Computed values

DFT (r2SCAN) gives Pt2Sr6N (#14) a compression modulus of 32 GPa.
DFT (r2SCAN) gives Ga2Ca8Ge (#12) a compression modulus of 28 GPa.
DFT (r2SCAN) gives La2Mg4NiAg (Amm2) a compression modulus of 50 GPa.
DFT (r2SCAN) gives InNi4Sr (#216) a compression modulus of 113 GPa.
DFT (r2SCAN) gives ZrLaP2 (#166) a compression modulus of 105 GPa.
DFT (r2SCAN) gives Ga3La2Si (#25) a compression modulus of 79 GPa.
DFT (r2SCAN) predicts that Sn2GaLa (#123) has a compression modulus of 60 GPa.
DFT (r2SCAN) gives Rh4Fe3 (#139) a compression modulus of 212 GPa.
DFT (r2SCAN) gives BaSrS2O6 (#15) a compression modulus of 48 GPa.
r2SCAN+rVV10 predicts that C11H10Cl2CuIN2S2 (#2) has a compression modulus of 12 GPa.
r2SCAN+rVV10 gives TiTaSe4 (P2/m) a compression modulus of 41 GPa.
DFT (r2SCAN) predicts that RuMg2Sc3 (#123) has a compression modulus of 65 GPa.
DFT (r2SCAN) predicts that RuGaF6 (#148) has a compression modulus of 47 GPa.
DFT (r2SCAN) predicts that RhMgBa3O6 (#167) has a compression modulus of 108 GPa.
DFT (r2SCAN) gives K2TeO3 (#147) a compression modulus of 27 GPa.
DFT (r2SCAN) gives AgMg5Ba6 (#65) a compression modulus of 18 GPa.
r2SCAN+rVV10 gives C12H14CoN4O6 (P-1) a compression modulus of 18 GPa.
DFT (r2SCAN) gives LaIr2Al2 (I4/mmm) a compression modulus of 136 GPa.
DFT (r2SCAN) gives HfBa3F10 (#63) a compression modulus of 65 GPa.
DFT (r2SCAN) gives Li2U3O20P4 (#2) a compression modulus of 48 GPa.
DFT (r2SCAN) gives Cr8InCu3S16 (#160) a compression modulus of 95 GPa.
DFT (r2SCAN) predicts that PtHfGe (#62) has a compression modulus of 190 GPa.
DFT (r2SCAN) gives Pd3Ag2Zn (Cmmm) a compression modulus of 142 GPa.
DFT (r2SCAN) predicts that AgCuMgSc (#216) has a compression modulus of 84 GPa.
r2SCAN+U predicts that VOF2 (P1) has a compression modulus of 30 GPa.
DFT (r2SCAN) predicts that Ga5PdRu4 (#123) has a compression modulus of 209 GPa.
DFT (r2SCAN) gives NiCo3La2P4 (#115) a compression modulus of 143 GPa.
r2SCAN+U predicts that CoMnCrO4 (P4122) has a compression modulus of 183 GPa.
DFT (r2SCAN) predicts that IrCoHf (#74) has a compression modulus of 222 GPa.
r2SCAN+rVV10 gives Ca9Sb3N2 (#164) a compression modulus of 51 GPa.
r2SCAN+U gives Ir2NiO6 (#150) a compression modulus of 239 GPa.
r2SCAN+rVV10 predicts that CuY2Te (#63) has a compression modulus of 69 GPa.